Calculated properties

Within r2SCAN meta-GGA, Co2AuAl3 (space group P4/mmm, tetragonal) (remark: metallic, and in good metals electrons carry most of the heat) is found to have a bulk over shear modulus of 2.02, a longitudinal sound speed of 5.70 km/s, a transverse sound speed of 3.11 km/s, a mean sound speed of 3.47 km/s, a Debye temperature of 439 K and a minimum lattice thermal conductivity of 1.2 W/(m K).